| compound | space group | method | heat of formation [eV/atom] |
|---|---|---|---|
| W2Pb2S5Se3 | P3m1 | r2SCAN+rVV10 | -0.2 |